## removal of one sulfur atom from an isolated RuS$_{2}$ molecule to leave RuS
B2GP-PLYP-D3(BJ)//ωB97X-D3(BJ) results
remark: not checked against measurements; a ground state's spin is unsure
bond dissociation energy at 0 K: 3.95 eV

## dissociation of gaseous HCOOH into HCO and OH, parent molecule: formic acid
r2SCAN-D4//ωB97X-D3(BJ) results
remark: not checked against measurements
bond dissociation energy at 0 K: 4.54 eV

## gas-phase dissociation SiH2MeCl → SiHMeCl + H
CCSD(T)//ωB97X-D3(BJ) results
remark: not checked against measurements
bond dissociation energy at 0 K: 3.95 eV

## gas-phase dissociation InCl(NEtMe) → In(NEtMe) + Cl
r2SCAN-D4//ωB97X-D3(BJ) results
remark: not checked against measurements
bond dissociation energy at 0 K: 2.64 eV

## the gas-phase dissociation GaCl2(OSiH3) → GaCl2 + SiH3O
B2GP-PLYP-D3(BJ)//ωB97X-D3(BJ) results
remark: not checked against measurements
bond dissociation energy at 0 K: 4.51 eV

## the gas-phase dissociation HfCl2(NH2) → HfCl(NH2) + Cl
PBE0-D3(BJ)//ωB97X-D3(BJ) results
remark: not checked against measurements; the spin-orbit correction may lower a closed shell slightly too much
bond dissociation energy at 0 K: 5.30 eV

## gas-phase dissociation Ir(CO)(CNMe) → Ir(CO) + CNMe, CNMe: methyl isocyanide
r2SCAN-D4//ωB97X-D3(BJ) results
remark: not checked against measurements
bond dissociation energy at 0 K: 2.51 eV

## CF$_{3}$OCF=CF$_{2}$(g) dissociating to CF$_{3}$OCFCF(g) and F(g), parent molecule: perfluoro(methyl vinyl ether)
r2SCAN-D4//ωB97X-D3(BJ) results
remark: not checked against measurements
bond dissociation energy at 0 K: 5.34 eV

## gas-phase dissociation BCl2(OPh) → BCl(OPh) + Cl
ωB97M-V//ωB97X-D3(BJ) results
remark: not checked against measurements
bond dissociation energy at 0 K: 5.24 eV

## gas-phase dissociation WCp(CO)2(NO) → WCp(CO)(NO) + CO
B2GP-PLYP-D3(BJ)//ωB97X-D3(BJ) results
remark: not checked against measurements; a ground state's spin is unsure
bond dissociation energy at 0 K: 2.76 eV

## the gas-phase dissociation InH2(NEt2) → InH(NEt2) + H
ωB97M-V//ωB97X-D3(BJ) results
remark: not checked against measurements
bond dissociation energy at 0 K: 3.07 eV

## the gas-phase dissociation FeCpCl(CO)2 → FeCl(CO)2 + Cp
r2SCAN-D4//ωB97X-D3(BJ) results
remark: not checked against measurements; a ground state's spin is unsure
bond dissociation energy at 0 K: 3.07 eV